r2SCAN meta-GGA gives a Pd dopant on a Zn site in ordered Mg0.25Zn0.75Se [P-43m] (atomically ordered alloy) (remark: the spin is unsure) a number of unpaired electrons per defect of charge 0 of 2, a number of unpaired electrons per defect of charge -1 of 1, a m_loc(Pd), q = 0, PAW-sphere projection of 0.93 μB and a m_loc(Pd), q = -1, PAW-sphere projection of 0.59 μB. r2SCAN meta-GGA predicts that a Ru dopant on a Mg site in MgAl2O4 spinel [Fd-3m] (remark: the spin is unsure) has a number of unpaired electrons per defect of charge +4 of 2, a number of unpaired electrons per defect of charge +3 of 1, a number of unpaired electrons per defect of charge +2 of 0.0, a number of unpaired electrons per defect of charge +1 of 5, a number of unpaired electrons per defect of charge 0 of 4 and a number of unpaired electrons per defect of charge -1 of 3. r2SCAN+rVV10 gives a Pt dopant on a Ga site in GaSb (gallium antimonide) (remark: the spin is unsure) a number of unpaired electrons per defect of charge 0 of 1, a number of unpaired electrons per defect of charge -1 of 0.0, a number of unpaired electrons per defect of charge -2 of 1, a m_loc(Pt), q = 0, PAW-sphere projection of 0.25 μB and a m_loc(Pt), q = -2, PAW-sphere projection of 0.23 μB. r2SCAN meta-GGA gives an As dopant on an O site in beta-Ga2O3 (4i lattice site, nearest-neighbour shell of 3 Ga atoms, mean separation 1.87 Å) (remark: a lower state may be missing) a number of unpaired electrons per defect of charge +5 of 0.0.